DFT results

Compound	Symmetry	System	Theory	Remark	Result	measured
orthorhombic NiMnO2(OH)	Cmc2_1	-	r²SCAN, with HSE06's ε∞	-	largest coupling of a longitudinal thickness vibration 0.9 %; largest longitudinal piezoelectric voltage coefficient 36.0 mV m/N; largest harvesting figure e31,f²/ε 2.0 GPa; largest coupling of a shear thickness vibration 1.2 %	-
rhombohedral Mg4TeSe3	R3m	(11-20)-oriented surface	r²SCAN+rVV10	-	ionization potential 5.91 eV	-
cubic Na2MoO4	Fd-3m	-	HSE06	-	calculated least direct gap 6.00 eV	optical gap = 4.57 eV (absorption edge from [F(R)hv]^2 plot, UV-Vis diffuse reflectance)
rhombohedral V3MoO6	R3	-	an independent-particle absorption spectrum (r²SCAN, shifted to HSE06's gap)	by direct transitions alone, 0.27 eV above the indirect gap	photon energy at which absorption reaches 1 per μm 1.80 eV	-